Q: What does rev-vdW-DF2 give for bis(bis(trimethylsilyl)amido)tin adsorbed on bare Cu(111) (coverage 0.67 per nm², intact)?
A: The shortest bond from adsorbate Sn to surface Cu is 2.64 Å.